Calculations on SiHCl₃ adsorbed on Si-CH₃-terminated a-SiO₂ (4.1 Si-CH₃ nm⁻²) (not dissociated, surface concentration 0.69E14 cm-2) with rev-vdW-DF2//r2SCAN+rVV10 (remark: not checked against measurements; one small patch, and a learned potential made the glass) yield an adsorption energy (negative if bound) of -0.42 eV.
Calculations on HCl adsorbed on silicon (100)-(2×1) terminated with one Cl per dimer atom (not dissociated, surface concentration 0.85E14 cm-2) with HSE06-D3//r2SCAN+rVV10 (remark: not checked against measurements) yield an adsorption energy (negative if bound) of -0.16 eV.
With rev-vdW-DF2, we obtain for CO₂/Mo(111) (remark: this method missed its lab check) an adsorption energy (negative if bound) of -2.00 eV and a formation energy (against H2O(g), CH4(g) and H2(g)) of -0.02 eV.
Calculations on CO adsorbed on the clean m-HfO₂(-111) surface (not dissociated, surface concentration 0.76E14 cm-2) with ωB97M-V//r2SCAN+rVV10 yield an adsorption energy (negative if bound) of -0.54 eV.
With r2SCAN+rVV10, we obtain for the C₂H₂ adsorption complex on clean Ir(111) (not dissociated, surface concentration 0.98E14 cm-2) (remark: this method missed its lab check) an adsorption energy (negative if bound) of -3.21 eV.
With r2SCAN+rVV10, we obtain for AlMe2Cl adsorbed on bare WC(0001), ending in W (coverage 1.14 per nm², intact) (remark: this method missed its lab check; counts from the monomer, though the vapour can be largely dimers; at best metastable, as a reacted form is lower in r2SCAN+rVV10) an adsorption energy (negative if bound) of -2.35 eV.
With optB88-vdW//rev-vdW-DF2, we obtain for Co(acac)2 adsorbed on Al/Co-terminated CoAl(110) precovered with 5.0 CH3 per nm² (1.6 nm² cell, acac: acetylacetonate) (remark: the same calculation in rev-vdW-DF2 missed its lab check on clean surfaces) an adsorption energy (negative if bound) of -1.35 eV.
With RPBE-D3//r2SCAN+rVV10, we obtain for N2O adsorbed on fluorinated β-Ga2O3(010), with 2.9 terminal F and 8.7 bridging F per nm² (coverage 0.73 per nm², intact) (remark: not checked against measurements; the surface is metastable, as it has a lower form) an adsorption energy (negative if bound) of -0.27 eV.
Calculations on PCl₃ on O-precovered Ru(0001) (quarter monolayer, hcp hollows, 2×2 periodicity) (not dissociated, surface concentration 0.99E14 cm-2) with vdW-DF2 (remark: not checked against measurements; at best metastable, as a reacted form is lower in r2SCAN+rVV10) yield an adsorption energy (negative if bound) of -1.11 eV.
Calculations on Mo(CO)₆ on a (2×1)-O overlayer at threefold hollows on W(110), θ_O = 1/2 ML (not dissociated, surface concentration 0.88E14 cm-2) with vdW-DF2 (remark: not checked against measurements; at best metastable, as a reacted form is lower in r2SCAN+rVV10; a bond of the surface opens) yield an adsorption energy (negative if bound) of 1.21 eV.
With rev-vdW-DF2, we obtain for RhF₆/Rh(111) (remark: this method missed its lab check) an adsorption energy (negative if bound) of -4.08 eV and a formation energy (against Rh(s), HF(g) and H2(g)) of 3.21 eV.
Calculations on NF₃ on an amorphous Al₂O₃ film surface with [OH] = 7.2 nm⁻² (not dissociated, surface concentration 0.90E14 cm-2) with rev-vdW-DF2//r2SCAN+rVV10 (remark: not checked against measurements; one small patch, and a learned potential made the glass; the surface is metastable, as it has a lower form) yield an adsorption energy (negative if bound) of -0.27 eV.
Calculations on cyclic CH(SiCl₃)CHCHCHCH adsorbed on the Si-terminated TiSi(210) surface (lattice parameters b < c < a) with r2SCAN+rVV10//rev-vdW-DF2 (remark: the same calculation in rev-vdW-DF2 missed its lab check) yield an adsorption energy (negative if bound) of -1.03 eV and a formation energy (against HCl(g), SiH4(g), CH4(g) and H2(g)) of 3.05 eV.
Calculations on the OH + bare rutile SnO₂(110) system (not dissociated, surface concentration 0.78E14 cm-2) with r2SCAN+rVV10 (remark: not checked against measurements; depends on the slab's thickness) yield an adsorption energy (negative if bound) of -1.72 eV.
Calculations on amorphous Si₃N₄ with 4.3 NH₂ and 4.3 NH per nm², with adsorbed HF (not dissociated, surface concentration 0.86E14 cm-2) with RPBE-D3//r2SCAN+rVV10 (remark: not checked against measurements; one small patch, and a learned potential made the glass; the surface is metastable, as it has a lower form) yield an adsorption energy (negative if bound) of -0.93 eV.
With ωB97M-V//r2SCAN+rVV10, we obtain for SiH₃(NiPr₂) adsorbed at the bare (110) facet of InP (not dissociated, surface concentration 0.68E14 cm-2) (remark: the same calculation in r2SCAN+rVV10 missed its lab check) an adsorption energy (negative if bound) of -1.01 eV.